First-principles data

With r²SCAN, we obtain for La segregated at the Σ5 (310)[001] symmetric tilt grain boundary in bcc Mo (area per solute atom of 0.78 nm²) (remark: not checked against measurements) a segregation energy to the free surface, referenced to a substitutional solute in bulk Mo, most favourable site on either fracture surface (negative favours segregation) of -5.38 eV.

Calculations on Zr segregant at the Ti-terminated Mo(110)/TiN(111) coincidence interface (one impurity atom per 0.98 nm², near-coincidence match of 14:13 surface cells, in-plane rotation 0.8°, misfit accommodated by straining TiN 0.2% and -2.7%) with r²SCAN (remark: not checked against measurements; an idealized interface, with no sites tried inside the TiN) yield a surface segregation energy, substitutional solute in bulk Mo to the Mo fracture surface, negative if bound of -1.07 eV.